Within transition-state theory on HSE06-D3(BJ)//r2SCAN+rVV10, the reaction Si-H* + SiMe3(NMe2) → Si-SiMe3* + HNMe2 (SiMe3(NMe2) = (dimethylamino)trimethylsilane) on Si(110):H with one Si–H bond per top-layer atom (A = 1.25 nm², P = 10 Pa) (remark: not checked against measurements) is found to have a log10(k_des/s⁻¹) of the gaseous product at 250 °C of 13.0.
The reaction O-H* + Hf(NMe2)4 → O-Hf(NMe2)3* + HNMe2 (Hf(NMe2)4 = tetrakis(dimethylamido)hafnium) at a full inhibitor layer of (3-aminopropyl)triethoxysilane (bound by APTES + H* → SiC7H18NO2* + C2H6O; 1.4 per nm²), less one molecule per cell, on amorphous SiO2 with 4.1 OH per nm² (1.45 nm² cell, gas at 10 Pa) was studied in transition-state theory on ωB97M-V//r2SCAN+rVV10 (remark: not checked against measurements; one patch of a glass that a learned potential made; the slab has a lower form; with estimated vibrations), where its log10(k_des/s⁻¹) of the gaseous product at 250 °C equals 13.0.
The reaction N-H* + Si2H6 → N-SiH3* + SiH4 on amorphous Si3N4, surface groups: 4.3 NH2/nm² + 4.3 NH/nm² (A = 1.16 nm², P = 10 Pa) was studied in transition-state theory on HSE06-D3(BJ)//r2SCAN+rVV10 (remark: not checked against measurements; its edge-sharing tetrahedra may be unusually reactive; one patch of a glass that a learned potential made; the slab has a lower form; with estimated vibrations), where its log10(k_des/s⁻¹) of the gaseous product at 250 °C equals 12.5.
Within transition-state theory on optB88-vdW//r2SCAN+rVV10, the reaction Si-H* + BuSH → Si-SBu* + H2 (BuSH = butanethiol) on Si0.5Ge0.5(100)-(2×1), with one H on each dimer atom (1.22 nm² cell, gas at 10 Pa) (remark: not checked against measurements; one random arrangement of the alloy) is found to have a log10(k_des/s⁻¹) of the gaseous product at 250 °C of 12.2.
The reaction Mo(CO)5* + H2 → Mo(CO)5(H2) (which leaves the surface) on Mo(CO)6-treated amorphous TiO2 (4.1 OH/nm², Mo(CO)5 adsorbed, CO released) (A = 1.46 nm², P = 10 Pa) was studied in transition-state theory on r2SCAN+rVV10 (remark: not checked against measurements; one patch of a glass that a learned potential made), where its log10(k_des/s⁻¹) of the gaseous product at 250 °C equals 12.3 and its decadic logarithm of the reaction probability per incident molecule at 250 °C equals -8.4.
Within transition-state theory on optB88-vdW//r2SCAN+rVV10, the reaction O-H* + PH3 → O-PH2* + H2 on OH-terminated amorphous Al2O3 (7.2 OH nm⁻²) (A = 1.11 nm², P = 10 Pa) (remark: not checked against measurements; one patch of a glass that a learned potential made; other bonds change too; the slab has a lower form) is found to have a log10(k_des/s⁻¹) of the gaseous product at 250 °C of 12.6.
The reaction C4H9S* → C4H8 + S* + H* at a full inhibitor layer of butanethiol (bound by BuSH + OH* → C4H9S* + H2O; 4.1 per nm²) on OH-terminated a-WO3 (4.1 OH/nm²) as a model for tungsten native oxide (1.46 nm² periodic slab model) was studied in transition-state theory on r2SCAN+rVV10 (remark: this method missed its lab check on layers' densities and losses; one patch of a glass that a learned potential made), where its log10(k_des/s⁻¹) of the gaseous product at 250 °C equals 12.8.
The reaction [C6H5N]H* + SiH2(NEt2)2 → [C6H5N]SiH2(NEt2)* + HNEt2 (SiH2(NEt2)2 = bis(diethylamino)silane) at a full inhibitor layer of aniline (bound by aniline → C6H6N* + ½ H2; 2.6 per nm²) on bare (110) face of molybdenum (A = 1.54 nm², P = 10 Pa) was studied in transition-state theory on optB88-vdW//r2SCAN+rVV10 (remark: not checked against measurements; with estimated vibrations), where its log10(k_des/s⁻¹) of the gaseous product at 250 °C equals 12.1.